NaMn<sub>2</sub>F<sub>6</sub> in P1, No. 1
functional: r²SCAN+U
volume: 13 Å³ per atom

lanthanum triiodide in P2<sub>1</sub>/m, No. 11
functional: DFT (r2SCAN)
volume: 44 Å³ per atom

Cu2FeCrS4 in I-42m
functional: DFT (r2SCAN)
volume: 18 Å³ per atom

LiMgSb in P63mc
functional: r²SCANh
volume: 24 Å³ per atom

Na3V2O5 in P-1
functional: DFT (r2SCAN)
volume: 11 Å³ per atom

CaNiF<sub>5</sub> in C2/c, No. 15
functional: DFT-PBE
volume: 14 Å³ per atom

Lu<sub>2</sub>S<sub>2</sub>ICl in P2/c, No. 13
functional: r²SCANh
volume: 33 Å³ per atom

K<sub>13</sub>Fe<sub>4</sub>O<sub>17</sub> in P-1, No. 2
functional: r²SCAN+U
volume: 18 Å³ per atom